Computed values

rVV10 gives HgInCl (space group I4/mmm) a stiffness matrix element C33 of 31.16 GPa, a stiffness matrix element C44 of 5.32 GPa and a ν$_{VRH}$ of 0.369.
GGA-PBEsol predicts that Hf$_{4}$PdCu (space group P4/mmm) has a ΔH$_{f}$ of -0.33 eV atom⁻¹.
r²SCAN predicts that neutral interstitial gallium in SrCa$_{2}$Zn$_{2}$Ga$_{2}$ (space group R$\bar{3}$m) (28-atom cell, from the pure elements) has an E$_{f}$ of -0.22 eV.
GGA-PBEsol predicts that CsSnBiI$_{6}$ (space group P$\bar{3}$1c) has a density of 4.387 g/cc, a mean distance to the closest neighbouring atom of 3.165 Å, an a-axis lattice constant of 7.963 Å, a lattice parameter c of 16.84 Å and an avg. distance from I to its 2 NNs of 3.113 Å.
r²SCAN predicts that the NbTi$_{5}$C$_{6}$ (010) surface (space group C2/m) (13.8 Å film) has a mean distance to the closest neighbouring atom of 2.116 Å, a height difference between the highest and lowest nuclei in the film of 12.28 Å and a min. internuclear distance of 2.033 Å.
DFT-LDA predicts that a neutral arsenic-on-gallium antisite (site 6 of 8) in Ga$_{8}$P$_{2}$As$_{3}$Sb$_{3}$ (space group Pm) (32-atom cell) has a calculated HOMO-LUMO gap of 0.000 eV.
MACE-MPA-0 (machine-learned potential) gives the (110) surface of V3GaC (space group Cmcm) (8.5 Å film) a surface energy γ of 2.69 J m⁻².
SevenNet-0 (machine-learned potential) predicts that Hf$_{9}$Zr$_{13}$Ta$_{2}$N$_{24}$ (space group P31m) (middle pair) has a pair interaction energy (negative = attractive) of -0.064 eV.